Simulation summary

Crystal	Symmetry	Method	Mean distance from K to its 4 nearest neighbours [Å]
KNaTiO3	C2/c, #15	DFT (PBEsol)	2.831